DFT results

Q: What does HSE06 give for V_O near the interfaces of SiO$_{2}$ on the two polar faces of 4H-SiC (4.0 Å inside the amorphous SiO$_{2}$ layer from interface 1, which it forms with the Si face ((0001)) of 4H-SiC, at a site with 2 bonds to Si) (remark: one site in one model)?
A: The net spin magnetic moment in charge state +2 is 0.00 μ_B and the minimum Si–Si distance across the vacancy (q = +2) is 4.79 Å.